DFT results

Q: What does rev-vdW-DF2 give for the band of the O-H stretch of weakly hydrogen-bonded OH bonded to Si (the lower in wavenumber of 2 such; one mode per cell) at the reacting site before the step Hf-O-H* + AlMe3 → Hf-O-AlMe2* + CH4 (earlier: HfCl4 binds at O-H and loses Cl as HCl, then H2O replaces the grafted group's Cl with OH, releasing HCl (three times)) on (101)-oriented alpha-cristobalite SiO₂ with 4.9 Q3 Si-OH surface sites per nm² (cell area 1.6 nm²)?
A: The mean bond distance of the stretching bonds is 0.981 angstrom.

Task: estimate the rev-vdW-DF2 result for the band of the antisymmetric Mo-F stretch of F bonded to Mo (mixed with the Mo-O stretch of OH bonded to Mo; the higher in wavenumber of 2 such; one mode per cell) at the reacting site after the step O-MoF5* + H2O → O-MoF4(OH)* + HF (earlier: MoF6 binds at O-H and loses F as HF) on hydroxylated α-Al₂O₃(0001) surface with 15.3 bridging OH groups per nm² (cell area 1.4 nm²) (remark: the product may have lower forms).
Answer: mean bond distance of the stretching bonds 1.890 angstrom

Task: estimate the r2SCAN+rVV10 result for the band of the antisymmetric N-H stretch of weakly hydrogen-bonded NH2 bonded to Si (4 modes per cell) at the reacting site before the step Ru(chd)(CO)3 → Ru(chd)(CO)2* + CO (chd = 1,3-cyclohexadiene) on NH₂/NH-terminated β-Si₃N₄(0001) (6.0 NH₂ nm⁻², 6.0 NH nm⁻²) (cell area 1.5 nm²).
Answer: mean bond distance of the stretching bonds 1.011 angstrom, bond-projected interatomic force constant in Cartesian coordinates 41.8 eV/Å² and hydrogen-bonding distance r(H···N) 2.24 angstrom